DFT results

2H-tungsten diselenide, Mn atom occupying a W lattice site (MnW), optimal growth conditions for doping, Mn at -1.79 eV and W at -1.45 eV on a chemical-potential scale where the pure elements are 0
functional: r2SCAN+rVV10 with HSE06 band edges
remark: a lower state may be missing; the defect may not keep this charge in a larger cell; not checked against measurements
formation energy with Fermi level at valence band top (charge -3): 5.89 eV

monoclinic HfO2 (P21/c), Sr on Hf's site, net spin 1 μB at charge +1 and 0 μB at charge 0, in a metastable form at charge 0
functional: DD-r2SCAN
remark: such values missed their lab check
effective phonon energy (charge +1, along the +1/0 configuration coordinate): 31 meV
relaxation energy (charge 0, from the geometry of charge +1): 1.50 eV
Huang Rhys factor (charge 0, from the geometry of charge +1): 40
effective phonon energy (charge 0, along the +1/0 configuration coordinate): 33 meV
emission width at 0 K (electron capture at charge +1): 0.60 eV

polar orthorhombic (Pca21) ZrO2 with Ce on 3.12% of the cation sites, fully relaxed Zr31CeO64 supercell, one special quasi-random structure
functional: HSE06 hybrid DFT
mean static permittivity (at fixed strain): 25.4
static permittivity along the long axis a (at fixed strain): 21.4
static permittivity along b (at fixed strain): 27.3
static permittivity along the polar axis c (at fixed strain): 27.5

In-Ga-Zn oxide (amorphous, 4:2:3 metal atomic ratio), O atom (of a hydroxyl; neighbours Zn at 2.10 Å (which has 4 O), In at 2.16 Å (6 O), In at 2.25 Å (6 O); H at 0.989 Å; 0.99 Å from the defect) at interstitial H (charge +1; as a hydroxyl; nearest metals Zn at 2.4 Å, Zn at 2.5 Å, Ga at 2.6 Å, In at 2.7 Å and In at 2.8 Å)
functional: r2SCAN ΔSCF
remark: a learned potential made the glass; without the cell's charged background, about 0.2 eV higher per unit of positive charge
core-level O 1s binding-energy shift (relative to its element's mean in the defect-free film): 1.19 eV

a-SiBCN containing 8 at.% H (Si28B24N54C8H10 cell), reaction B-N + H2 → B-H + H-N of one molecule with one B-N bond, at one 1.4 Å bond picked as typical, with the attacked B bonded to 2 N and 1 C, and the leaving N to 1 H, 1 B and 1 Si at angles of 120° and 123° to the bond
functional: PBE0-D3(BJ) on r2SCAN+rVV10 geometries
remark: not checked against measurements; the glass is a bond-switching model; this glass's gap and easiest reactions may be those of defects
energy of the molecule beside the bond before it reacts (relative to the free gas and the empty glass): -0.17 eV

oxygen vacancy in amorphous indium–gallium–zinc oxide (In:Ga:Zn atomic ratio 2:1:3), Fermi energy at E_C, chemical potential set by ½O2
functional: r2SCAN meta-GGA
remark: a learned potential made the glass; not checked against measurements
standard deviation over sites of the formation energy (charge +2): 0.63 eV

bond-breaking attack by water, assisted by H2NCH2CH2NH2, on the Si–C bond of the low-k SiOCH model cluster SiF3–CH3 in the aqueous phase, 3 additional explicit water molecules, 1 M etchant, associative mechanism
functional: ωB97M-V/C-PCM//B3LYP-D4
remark: this method missed its lab check; in ωB97M-V/SMD it lies below a neighboring minimum, so is no barrier from that side
Gibbs energy of the first transition state relative to the separated reactants (Si-O forms and H transfer, 25 °C): 30.5 kJ/mol

amorphous ternary oxide containing indium and zinc in a mole ratio of 1 to 5, O atom (bonded to 5 Zn; to 1 In and 3 Zn without the defect; 2.54 Å from the defect) at interstitial H (charge -1; as H on metal; nearest metals Zn at 1.7 Å, Zn at 1.9 Å, In at 2.5 Å, Zn at 2.6 Å and Zn at 2.7 Å)
functional: r2SCAN meta-GGA
remark: not checked against measurements; a learned potential made the glass; usually not the lowest form at this charge; without the cell's charged background, about 0.2 eV higher per unit of positive charge; with the core hole its sign may differ
initial-state O 1s binding-energy shift (relative to its element's mean in the defect-free film): 0.27 eV
initial-state O 1s binding-energy shift (relative to the same atom without the defect): 0.50 eV

bixbyite In2O3 (Ia-3), Mn on In's site, charge 0, spin 2, on the In site with 6 O at a mean 2.19 Å, about C2 symmetry, nucleus: Mn with 6 O at 1.93 to 2.30 Å, part of the defect and with the most spin
functional: HSE06 hybrid DFT
remark: transition-metal guests' couplings missed their lab check; the orbital term is left out, and may be large
isotropic ⁵⁵Mn hyperfine coupling a: -101 MHz
axial ⁵⁵Mn hyperfine coupling b (A∥ = a + 2b): 28.8 MHz

Si3Ge (space group P-4m2) in which Sb replaces 6.25% of the Ge atoms (7.5×10²⁰ cm⁻³), ordered alloy phase, periodic dopants in the neutral charge state, undoped r2SCAN lattice vectors, spin-orbit effects omitted
functional: r2SCAN meta-GGA
remark: the same calculation in HSE06 missed its lab check; the sampled k-points may miss some valleys
Fermi level above the valence band edge: 0.942 eV
optical effective mass of the electrons: 0.444 m_e
unscreened plasma energy: 1.53 eV

I2 on the Si-terminated (10-12) surface of TaSi2
functional: r2SCAN+rVV10//rev-vdW-DF2
remark: the same calculation in rev-vdW-DF2 missed its lab check on binding energies
harmonic free energy of adsorption at 10 Pa (200 °C): 0.41 eV
harmonic free energy of adsorption at 10 Pa (300 °C): 0.64 eV
harmonic free energy of adsorption at 10 Pa (400 °C): 0.87 eV

gaseous SiH(OH)3, name: trihydroxysilane
functional: ωB97M-V without VV10//ωB97X-D3(BJ)
remark: not checked against measurements
mean static electronic polarizability: 5.58 Å³